PET-OMat-S (machine-learned potential) gives Ti2NbVCr2N6 [P-3m1, no. 164] (2 + 2 superlattice) a formation energy per atom of -1.06 eV/atom.
rev-vdW-DF2 predicts that a free-standing 2D crystal of Ge2SbBiSe5 (two layers, parallel, Se over Se) (remark: doubtful) has an electron affinity (EA) of 4.90 eV.
AM05 predicts that SrAl4 [I4/mmm, no. 139] (remark: doubtful: it includes the strain energy of another functional's geometry) has a formation energy per atom of -0.18 eV/atom.
DFT (r2SCAN) gives Zn4TeSSe2 [P3m1] (2 + 2 superlattice) a density ρ of 5.150 g cm⁻³, an average nearest-neighbor distance of 2.435 Å, a lattice parameter a of 4.035 Å, a c of 26.48 Å, a mean S–neighbor distance (4 nearest neighbors) of 2.403 Å and a mean Te–neighbor distance (4 nearest neighbors) of 2.580 Å.
GFN1-xTB (tight binding) gives ordered AlP0.5As0.25Sb0.25 [Cm, no. 8] a B0 of 70 GPa.
DFT-PBEsol predicts that PdNiSiGe [Pm, no. 6] (1 + 1 superlattice) has a cell volume per atom of 13.9 Å³/atom.
PET-OMAD-S (machine-learned potential) predicts that ScVSiGe [P21] (2 + 2 superlattice) has a shear modulus (VRH average) of 73.14 GPa and a Young's modulus E in the Hill approximation of 184.1 GPa.
rVV10 predicts that Pb2SSe [Pmn21] (remark: doubtful) has a hole effective mass mh* harmonically averaged over directions of 0.142 mₑ.
HSE03 gives a free-standing 2D crystal of BiSbSeTe2 (two layers, turned 180°, Te over Sb) a computed smallest valence-to-conduction band gap at the same k-point of 0.805 eV.
PBE+D3 gives a free-standing 2D crystal of bismuth selenide (two layers, parallel, Se over Se) an ionization potential (IP) of 5.77 eV.
DFT-PBEsol predicts that BaLaAl2Si2 [P6mm, no. 183] (1 + 1 superlattice) has a cell volume per atom of 25.2 Å³/atom.
DFT-PBE predicts that Cu3Sn [P63/mmc] has a lattice parameter a of 5.604 Å, a c of 4.314 Å, a density ρ of 8.755 g cm⁻³, an average nearest-neighbor distance of 2.655 Å and a mean Sn–neighbor distance (12 nearest neighbors) of 2.783 Å. Measurements on Cu3Sn (orthorhombic Cu3Ti type, Pmmn) find a density of 8.9 g/cm³.
DFT (LDA) gives FeCoPtNi [Pmmm, no. 47] an average DOS within approximately ±0.4 eV of the Fermi level of 0.942 states/eV per atom, a spin polarization near the Fermi level of -41.88 % and a maximum local spin moment of 2.801 Bohr magnetons.
DFT (r2SCAN) predicts that ordered CdS0.5Se0.5 [P6_3mc, no. 186] has a cell volume per atom of 27.1 Å³/atom.
MACE-MPA-0 (machine-learned potential) predicts that a sheet of PbGeSe2Te (remark: doubtful: it includes the strain energy of another functional's geometry) has a formation energy per atom of -0.17 eV/atom.
hybrid DFT (HSE06) predicts that a free-standing 2D crystal of WSeTe (two layers, parallel, Te over W) (remark: doubtful) has an ionization potential (IP) of 5.64 eV.